Computed values

| formula | case | theory | remark | sole stable charge state within the Si0.25Ge0.75 band gap [e] |
|---|---|---|---|---|
| V_O near the SiO2/relaxed Si0.25Ge0.75(001) interface | 2-coordinated site (all Si) in amorphous SiO2, 2.9 Å away from interface 2 | TASK | one site in one model; shallow levels aren't counted | 0.00 |